TiTaO₄ [Pmn2₁] was studied in DFT (PBEsol), where its magnetic moment equals 0.1 μB per atom.